Simulation summary

With SevenNet-0 (machine-learned potential), we obtain for IrErSi3 [I4mm, No. 107] (remark: without LO-TO splitting) a highest optical phonon frequency at Γ of 391 cm-1.
With EAM (force field), we obtain for Ta2MoNi [P4/mmm] (remark: without LO-TO splitting) a highest optical phonon frequency at Γ of 214 cm-1.
With DFT-PBEsol, we obtain for AlPd2 [C2/m, No. 12] (remark: without LO-TO splitting) a highest optical phonon frequency at Γ of 392 cm-1.
With DFT-HSE06, we obtain for NiSn4 [I4/mmm] (-1.2% biaxial strain in the (001) plane) (remark: without LO-TO splitting) a highest optical phonon frequency at Γ of 177 cm-1.